Relaxed structures from a DFT study of the reaction O-Si(SiCl3)Cl2* + OH → O-Si(SiCl3)Cl(OH)* + Cl (ligand's substitution by a radical; following O-H* + Si2Cl6 → O-Si(SiCl3)Cl2* + HCl; the grafted Si is bonded to one O of the surface; SiCl3 = trichlorosilyl) on α-cristobalite SiO2(101) with 4.9 single silanols per nm²

They can include metastable forms, forms that only their symmetry keeps from distorting, and reference structures, such as a clean host or a free molecule. Many lattices were held, and may come from another functional. Learned potentials proposed many of the starting structures, and made any amorphous part.

A slab (4 Cl, 16 H, 65 O and 34 Si atoms), relaxed in r2SCAN+rVV10 with the first 40 atoms held:
119
Lattice="12.8567 0 0 -2.0524 12.6918 0 0 0 27.5" pbc="T T F"
H 7.08 2.814 6
H 3.353 5.987 6
H -0.375 9.16 6
H 8.755 12.333 6
H 1.73 0.184 6.474
H 10.859 3.357 6.474
H 7.132 6.53 6.474
H 3.405 9.703 6.474
O 5.86 1.102 7.332
O 2.133 4.275 7.332
O 11.262 7.448 7.332
O 7.535 10.621 7.332
Si 6.589 2.542 7.355
Si 2.862 5.715 7.355
Si -0.866 8.888 7.355
Si 8.264 12.061 7.355
Si 2.254 0.294 7.843
O 9.266 0.518 7.774
Si 11.383 3.467 7.843
O 5.539 3.691 7.774
Si 7.656 6.64 7.843
O 1.812 6.864 7.774
Si 3.929 9.813 7.843
O 10.942 10.037 7.774
O 0 2.816 7.898
O 9.129 5.989 7.898
O 5.402 9.162 7.898
O 1.675 12.335 7.898
Si 5.232 0.017 8.345
O 2.383 1.84 8.29
Si 1.505 3.19 8.345
O 11.512 5.013 8.29
Si 10.634 6.363 8.345
O 7.785 8.186 8.29
Si 6.907 9.536 8.345
O 4.058 11.358 8.29
O 7.806 2.577 8.414
O 4.078 5.75 8.414
O 0.351 8.923 8.414
O 9.48 12.096 8.414
Si 9.109 1.722 8.849
Si 10.78 11.24 8.848
O 10.41 2.677 8.865
Si 5.377 4.891 8.859
O 6.679 5.85 8.865
Si 1.644 8.063 8.851
O 2.955 9.013 8.871
O -0.771 12.191 8.867
O 5.276 0.631 9.839
O 1.56 3.847 9.814
O 10.655 7.02 9.82
O 6.908 10.127 9.848
O 8.945 1.148 10.35
O 1.369 7.488 10.333
O 10.568 10.674 10.345
O 5.202 4.311 10.358
O 0.196 2.09 11.184
O 9.233 5.326 11.218
Si 4.663 0.361 11.304
Si 0.918 3.539 11.255
Si 10.025 6.736 11.273
Si 6.318 9.911 11.333
O 1.87 11.614 11.297
O 5.551 8.499 11.445
O -0.152 4.692 11.614
O 3.611 1.535 11.653
O 9 7.92 11.678
O 5.31 11.128 11.671
Si 1.943 7.599 11.841
Si -1.714 10.84 11.849
Si 9.485 1.372 11.861
Si 5.697 4.496 11.894
O 3.415 6.95 11.864
O -0.247 10.191 11.967
O 10.955 0.748 12.075
O 7.181 3.891 12.104
O 9.592 2.934 12.249
Si 12.505 1.092 12.346
O 5.79 6.048 12.317
O 2.088 9.144 12.307
O -1.586 12.391 12.285
O 5.838 0.414 12.421
O 2.084 3.572 12.374
Si 8.72 4.289 12.361
O 11.207 6.731 12.375
Si 4.875 7.382 12.419
O 7.544 9.998 12.394
Si 1.281 10.54 12.357
Si -0.359 5.831 12.75
O 8.455 0.592 12.83
Si 3.387 2.697 12.764
O 4.675 3.666 12.84
O 0.94 6.793 12.828
Si 8.837 9.1 12.769
O 10.143 10.04 12.835
Si 5.133 12.293 12.777
O -0.137 1.829 13.785
O 8.923 4.984 13.823
O 1.428 11.238 13.823
O 4.674 7.889 13.925
H 0.757 1.771 14.155
O 3.004 2.018 14.195
H 9.827 4.951 14.173
O -0.736 5.121 14.167
O 4.978 11.634 14.246
H -0.416 4.22 14.302
O 8.538 8.481 14.254
H 3.451 1.196 14.427
H 8.614 7.525 14.365
H 5.303 8.427 14.438
H 1.681 10.68 14.564
H 7.168 9.336 15.084
Cl 9.109 11.864 15.31
O 6.259 9.557 15.378
Si 5.697 11.073 15.581
Cl 9.145 1.749 15.931
Si 7.428 12.467 16.304
Cl 4.231 10.957 16.992
Cl 7.732 12.217 18.301

A slab (4 Cl, 16 H, 65 O and 34 Si atoms), relaxed in r2SCAN+rVV10 with the first 40 atoms held:
119
Lattice="12.8567 0 0 -2.0524 12.6918 0 0 0 27.5" pbc="T T F"
H 7.08 2.814 6
H 3.353 5.987 6
H -0.375 9.16 6
H 8.755 12.333 6
H 1.73 0.184 6.474
H 10.859 3.357 6.474
H 7.132 6.53 6.474
H 3.405 9.703 6.474
O 5.86 1.102 7.332
O 2.133 4.275 7.332
O 11.262 7.448 7.332
O 7.535 10.621 7.332
Si 6.589 2.542 7.355
Si 2.862 5.715 7.355
Si -0.866 8.888 7.355
Si 8.264 12.061 7.355
Si 2.254 0.294 7.843
O 9.266 0.518 7.774
Si 11.383 3.467 7.843
O 5.539 3.691 7.774
Si 7.656 6.64 7.843
O 1.812 6.864 7.774
Si 3.929 9.813 7.843
O 10.942 10.037 7.774
O 0 2.816 7.898
O 9.129 5.989 7.898
O 5.402 9.162 7.898
O 1.675 12.335 7.898
Si 5.232 0.017 8.345
O 2.383 1.84 8.29
Si 1.505 3.19 8.345
O 11.512 5.013 8.29
Si 10.634 6.363 8.345
O 7.785 8.186 8.29
Si 6.907 9.536 8.345
O 4.058 11.358 8.29
O 7.806 2.577 8.414
O 4.078 5.75 8.414
O 0.351 8.923 8.414
O 9.48 12.096 8.414
Si 9.109 1.723 8.849
O 10.41 2.678 8.865
Si 5.378 4.892 8.855
O 6.68 5.848 8.865
Si 1.649 8.066 8.855
O 2.955 9.019 8.868
Si 10.777 11.238 8.852
O -0.773 12.19 8.867
O 5.251 0.637 9.835
O 1.536 3.834 9.823
O 10.665 7.013 9.819
O 6.921 10.154 9.836
O 10.548 10.667 10.345
O 8.942 1.155 10.352
O 5.185 4.313 10.352
O 1.435 7.507 10.356
O 0.11 2.146 11.237
O 9.18 5.361 11.213
Si 4.582 0.391 11.279
Si 0.872 3.577 11.265
Si 9.982 6.768 11.254
O 5.468 8.522 11.311
Si 6.269 9.927 11.292
O 1.732 11.674 11.265
O 3.575 1.607 11.613
O -0.164 4.769 11.599
O 8.973 7.98 11.588
O 5.267 11.161 11.6
Si 9.429 1.397 11.877
Si 5.665 4.527 11.887
Si 1.918 7.681 11.894
Si 11.054 10.852 11.872
O -0.336 10.206 12.042
O 7.141 3.918 12.124
O 3.387 7.053 12.09
O 10.888 0.77 12.151
O 9.544 2.963 12.247
O 5.772 6.089 12.269
O 2.033 9.24 12.322
O -1.655 12.414 12.263
O 5.747 0.404 12.405
Si 12.446 1.114 12.382
O 2.032 3.607 12.393
Si 8.682 4.324 12.362
O 11.138 6.762 12.387
Si 4.917 7.455 12.41
O 7.433 9.953 12.414
Si 1.189 10.615 12.371
Si -0.403 5.892 12.745
Si 5.061 12.299 12.723
O 8.353 0.635 12.814
Si 3.349 2.738 12.754
O 4.626 3.726 12.84
O 0.869 6.886 12.839
Si 8.751 9.078 12.764
O 10.017 10.085 12.846
O -0.166 1.8 13.842
O 8.903 5.025 13.818
O 1.341 11.353 13.816
O 5.005 8.071 13.903
H 0.747 1.766 14.167
O 2.992 2.025 14.175
H 9.803 4.963 14.174
O -0.763 5.166 14.159
H 8.682 7.393 14.234
O 8.458 8.331 14.175
O 4.913 11.576 14.163
H -0.387 4.292 14.317
H 5.86 8.35 14.254
H 3.415 1.178 14.364
H 1.816 10.905 14.523
Cl 6.675 2.483 15.35
Cl 9.842 1.525 15.721
Si 5.147 11.705 15.747
O 6.159 10.507 16.161
Si 7.918 1.169 16.292
Cl 3.319 11.466 16.674
H 6.343 10.325 17.086
Cl 7.788 1.446 18.312
